Calculated properties

crystal & system & theory & remark & total electron-impact ionization cross section Q_ion(12 eV) [Å²] & total electron-impact ionization cross section Q_ion(15 eV) [Å²] & total electron-impact ionization cross section Q_ion(20 eV) [Å²] & total electron-impact ionization cross section Q_ion(30 eV) [Å²] & total electron-impact ionization cross section Q_ion(50 eV) [Å²] & total electron-impact ionization cross section Q_ion(70 eV) [Å²] \\
\hline
gaseous MoO2ClBr & name: bromochlorodioxomolybdenum & binary-encounter-Bethe (BEB) theory on G0W0 levels//ωB97X-D3(BJ) & not checked against measurements & 0.0820 & 1.49 & 4.80 & 9.23 & 13.0 & 14.0 \\
gaseous SiHFClBr & name: bromochlorofluorosilane & binary-encounter-Bethe (BEB) theory on G0W0 levels//ωB97X-D3(BJ) & not checked against measurements & 0.0877 & 1.29 & 3.84 & 7.51 & 10.5 & 11.1 \\
gaseous PtO3 & name: platinum trioxide & binary-encounter-Bethe (BEB) theory on G0W0 levels//ωB97X-D3(BJ) & not checked against measurements & 0.0293 & 0.655 & 2.40 & 5.30 & 8.15 & 9.11 \\
gaseous CoClBr & name: bromochlorocobalt & binary-encounter-Bethe (BEB) theory on G0W0 levels//ωB97X-D3(BJ) & not checked against measurements & 0.196 & 1.75 & 4.22 & 7.39 & 9.91 & 10.4 \\
gaseous GeHBr3 & name: tribromogermane & binary-encounter-Bethe (BEB) theory on G0W0 levels//ωB97X-D3(BJ) & not checked against measurements & 0.599 & 3.32 & 7.60 & 12.7 & 16.0 & 16.1 \\
gaseous GaO & name: gallium monoxide & binary-encounter-Bethe (BEB) theory on G0W0 levels//ωB97X-D3(BJ) & not checked against measurements & 0.275 & 1.01 & 2.10 & 3.44 & 4.68 & 5.04 \\
gaseous MnO(OH)2 & name: dihydroxooxomanganese & binary-encounter-Bethe (BEB) theory on G0W0 levels//ωB97X-D3(BJ) & not checked against measurements & 0.0785 & 0.832 & 2.57 & 5.18 & 7.81 & 8.77 \\
gaseous Ta(CF3)Cl4 & name: tetrachloro(trifluoromethyl)tantalum & binary-encounter-Bethe (BEB) theory on G0W0 levels//ωB97X-D3(BJ) & not checked against measurements & 0.0647 & 1.83 & 6.53 & 13.6 & 19.8 & 21.6 \\